Computed values

Compound & Case & Functional & Remark & Result \\
\hline
SiO$_{2}$-covered Si$_{3}$N$_{4}$ (model 2) & mean line of the regular Si atoms inside the amorphous Si3N4 in a stack & HSE06 ΔSCF & one small model of the interface & Si 2p core-electron binding energy (CEBE) relative to E$_{v}$ of amorphous Si$_{3}$N$_{4}$, after one-point calibration to experiment 100.48 eV \\
SiO$_{2}$ layer on the (111) surface of silicon & mean line of the regular Si atoms inside the Si in a stack & HSE06 ΔSCF & one small model of the interface & E$_{B}$(Si 2p) relative to E$_{VBM}$(Si), calibrated to one measured peak 99.15 eV \\